Simulation summary

When a neutral O vacancy (next to 2 Nb) in TaNbO5 (Pm) (28-atom cell) is calculated with revTPSS (remark: doubtful: the moment doesn't fit the electron count, so bands are partly filled on this k-mesh), the theoretical widest band gap in the vicinity of the Fermi level is 2.050 eV and the theoretical energy of the lowest unoccupied state relative to the highest occupied state is 0.000 eV.
We ran r2SCAN+rVV10 on an iodine dopant on a bromine site (I_Br) in Br₄Cl₂Cs₂Po (I4/mmm, tetragonal) (1/16 substitution) and found that its theoretical widest band gap in the vicinity of the Fermi level is 2.699 eV and its theoretical energy of the lowest unoccupied state relative to the highest occupied state is 2.699 eV.